Formula & System & Functional & Remark & Result \\
\hline
crystalline InGaZnO4 (R3m) containing 4.9×10²⁰ cm⁻³ of substitutional Sn on 4% of the In positions & periodically doped crystal, Ga and Zn segregated by layer, neutral dopants, cell held at the pristine r2SCAN size and shape, no spin-orbit interaction & DFT-r2SCAN & the same calculation in HSE06 missed its lab check & calculated carrier-induced bandgap shift at matched electron density (undoped host, uniform neutralising background) -0.001 eV; absorption-edge upshift ΔE (undoped host + jellium, same electron concentration n) 0.795 eV; Drude effective mass of the pure host with as many conduction electrons on a homogeneous positive background 0.354 mₑ; unscreened Drude plasma energy with the dopants replaced by jellium at the same free-electron density 1.38 eV \\
an isolated pair of neutral Li and I atoms & lowest electronic state found, the interaction energy over the bare nuclei's repulsion & scalar-relativistic r2SCAN & not checked against measurements & screening function at an interatomic distance of 0.8 Å 0.0309; screening function at an interatomic distance of 0.9 Å 0.0226; screening function at an interatomic distance of 1 Å 0.0170; screening function at an interatomic distance of 1.1 Å 0.0128; screening function at an interatomic distance of 1.2 Å 0.00963; screening function at an interatomic distance of 1.3 Å 0.00695 \\
OH on an otherwise clean Cu(100) surface & molecular adsorbate, areal density 0.99 nm⁻² & RPA@PBEsol//r2SCAN+rVV10 & - & ΔE_ads (negative means binding) -3.09 eV \\
amorphous indium gallium zinc oxide with an atomic ratio of In:Ga:Zn = 2:1:2 & O atom (bonded to 1 In and 3 Zn; 3.88 Å from the defect) at interstitial H (charge +1; as a hydroxyl; nearest metals Ga at 2.3 Å, Ga at 2.5 Å, Zn at 2.7 Å, Ga at 3.3 Å and In at 3.3 Å) & DFT-r2SCAN & such values missed their lab check; a learned potential made the glass; includes a lasting rearrangement of the glass & ¹⁷O quadrupolar coupling constant C_Q -1.67 MHz; asymmetry parameter η of the electric field gradient tensor 0.59 \\
Zn–Ir pair (neutral atoms, isolated) & lowest electronic state found, classical scattering, repulsive part of the potential, vs. center-of-mass energy & scalar-relativistic LDA & not checked against measurements & diffusion cross section at 100 eV 4.38 Å²; diffusion cross section at 300 eV 2.85 Å²; diffusion cross section at 1000 eV 1.64 Å²; diffusion cross section at 3000 eV 0.928 Å² \\
Si0.5Ge0.5(100)-(2×1), with one H on each dimer atom & reaction Si-H* + Hf(NMe2)4 → Si-NMe2* + HfH(NMe2)3 (Hf(NMe2)4 = tetrakis(dimethylamido)hafnium), 1.22 nm² cell & HSE06-D3(BJ)//r2SCAN+rVV10 & not checked against measurements; one random arrangement of the alloy & overall reaction energy, separated reactants to separated products 0.32 eV \\
the reaction SiClOCH(CH2N(CH3)2)(CH3)* → dmap* + SiCl* on Ni-terminated δ-Ni2Si(100) (axes b < a < c) & dmap: 1-dimethylamino-2-propoxide & r2SCAN+rVV10//rev-vdW-DF2 & the same calculation in rev-vdW-DF2 missed its lab check; the barrier may be far too high, as the path may not begin at the reactant's lowest pose & Ea from the adsorbed reactant 0.99 eV \\
low-cristobalite SiO2 (101) facet terminated by single silanols at 4.9/nm² & C atom (bonded to 3 C and La; one of 3 alike) of intact adsorbed La(iPrCp)3, adsorption density 0.61 nm⁻² & PBEsol ΔSCF on r2SCAN+rVV10 geometries & not checked against measurements; less sure, as electrons probably drifted into a level that the hole pulls down & core-level C 1s binding-energy shift (relative to C bonded to 3 C and La in gaseous La(iPrCp)3) -0.38 eV \\